First-principles data

formula & symmetry & system & theory & defect formation energy [eV] \\
\hline
tetragonal TaMoIr2 & P4/mmm, No. 123 & neutral iridium vacancy, 32-atom simulation cell, with respect to the elemental phases & r²SCAN+SOC & 3.69 \\
orthorhombic Ga5NAs4 & Imm2, No. 44 & neutral arsenic vacancy (site 2 of 2), 30-atom simulation cell, with respect to the elemental phases & DFT-r2SCAN & 3.07 \\